When the (0 1 0) surface of TiMo in Cmme, #67 (9.1 Å thick) is calculated with DFT (LDA), the density of electronic states g(E) within roughly 0.2 eV on either side of the Fermi level is 1.428 states/eV per atom.
We ran DFT (r2SCAN) on the (112̄0) surface of InGaP₂ in R3̄m, #166 (7.5 Å thick) and found that its density of electronic states g(E) within roughly 0.2 eV on either side of the Fermi level is 0.204 states/eV per atom.
When Ta₅As₄ in I4/m, #87 is calculated with DFT-PBE, the density of electronic states g(E) within roughly 0.2 eV on either side of the Fermi level is 0.345 states/eV per atom.
When the (0 0 1) surface of rutile molybdenum(IV) oxide (6.4 Å thick) is calculated with DFT-PBE (remark: doubtful: a missing or small moment may come from starting with too little spin, or none), the density of electronic states g(E) within roughly 0.2 eV on either side of the Fermi level is 0.314 states/eV per atom.